{"formula": "LaAg₃Sb₂", "sg": "P3̄m1, No. 164", "xc": "r2SCAN", "a-axis length [Å]": 4.684, "c [Å]": 7.547, "mass per unit volume [g/cm³]": 8.176, "mean nearest-neighbour (NN) spacing [Å]": 2.918, "min. La–1NN distance [Å]": 3.262, "largest La–ligand distance in the first coordination shell [Å]": 3.262}
{"formula": "MgHf2C", "sg": "R3m", "xc": "WC", "mean density of states in a window of roughly ±0.2 eV centred on EF [states/eV per atom]": 0.623, "mean Fermi speed [10⁵ m/s]": 3.315}